First-principles data

With r2SCAN+D3(BJ), we obtain for chlorine incorporated on the sulfur sublattice (site 1 of 4) in hexagonal ZnIn2S4 (P-3m1) (1 out of 24) a unit-cell parameter a of 3.901 Å, a unit-cell parameter c of 24.70 Å, an average nearest-neighbor distance at the 3-coordinate dopant site of 2.731 Å and a lattice volume change on a per-atom basis of 0.694 %.